Computed values

[PBE+SOC] A-type Y2O3, ε_biax = +3% in the (11-20) plane, all other strains zero: computed band gap = 4.1 eV [observed: unstrained Y2O3 (Ia-3): band gap 5.6 eV (approximate)]